Computed values

the reaction cyclo[CH(SiH2)CHCHCHCH]* → cyclo[CH(SiH)CHCHCHCH]* + H* on Si-terminated IrSi(011) (axes b < a < c) by optB88-vdW//rev-vdW-DF2 (remark: the same calculation in rev-vdW-DF2 missed its lab check) -> activation barrier relative to the adsorbed reactant 0.21 eV
splitting of surface-bound Zn(C2H5) into one zinc adatom and adsorbed C2H5 on the (111) face of rhodium by RPBE//rev-vdW-DF2 -> activation barrier relative to the adsorbed reactant 0.85 eV
*SiH(CH3)2 → *Si(CH3)2 + *H over Mo(110) by rev-vdW-DF2 (remark: this method missed its lab check) -> activation barrier relative to the adsorbed reactant 0.14 eV
*NH2 → *NH + *H over Ru(10-11) by RPBE//rev-vdW-DF2 -> activation barrier relative to the adsorbed reactant 0.83 eV
elementary step cyclo[CH(SiCl2)CHCHCHCH]* → c-C5H5* + SiCl2* on the silicon-terminated tetragonal MoSi2(112) surface by RPBE//rev-vdW-DF2 (remark: the surface itself rearranges) -> activation barrier relative to the adsorbed reactant 1.10 eV
SiH3N(CH3)2(ads) → SiH2N(CH3)2(ads) + H(ads) on Si-terminated C54-phase TiSi2(111) by RPBE//rev-vdW-DF2 -> activation barrier relative to the adsorbed reactant 0.01 eV, transition-state energy relative to the gas-phase reactant 0.00 eV
the reaction MoO2(NH3)Cl2* → MoO2(NH2)Cl2* + H* on Mo/N-terminated β-Mo2N(001) by optB88-vdW//rev-vdW-DF2 (remark: the same calculation in rev-vdW-DF2 missed its lab check; only an estimate, as no saddle converged) -> activation barrier relative to the adsorbed reactant 2.08 eV
*HN(CH3)2 → *CH3NHCH2 + *H over Ir(111) by RPBE//rev-vdW-DF2 -> activation barrier relative to the adsorbed reactant 0.91 eV, transition-state energy relative to the gas-phase reactant 0.37 eV
the reaction ScCl3* → ScCl2* + Cl* on Al/Sc-terminated Al3Sc(111) precovered with 10.3 Sc per nm², 1.16 nm² cell by optB88-vdW//rev-vdW-DF2 (remark: the same calculation in rev-vdW-DF2 missed its lab check on clean surfaces' barriers; it may split as it lands) -> activation barrier relative to the adsorbed reactant 0.38 eV
reaction Al(C2H5)3* → Al(C2H5)2* + C2H5* on Al/Ni-terminated NiAl(110) precovered with 2.1 CH2CHCH2 per nm², 0.94 nm² surface supercell by RPBE//rev-vdW-DF2 (remark: only an estimate, as no saddle converged; the reactant is unbound in this method, so this means little) -> activation barrier relative to the adsorbed reactant 0.37 eV
CH3N(CH3)CH2CHN(CH3)CH3* dissociation to CH3N(CH3)CHCHN(CH3)CH3* + H* on Ni-terminated δ-Ni2Si(100) (cell axes ordered b < a < c) by r2SCAN+rVV10//rev-vdW-DF2 (remark: the same calculation in rev-vdW-DF2 missed its lab check) -> activation barrier relative to the adsorbed reactant 1.02 eV
*WOF4 → *WF4 + *O over W(110) by RPBE//rev-vdW-DF2 -> activation barrier relative to the adsorbed reactant 0.20 eV, transition-state energy relative to the gas-phase reactant -1.25 eV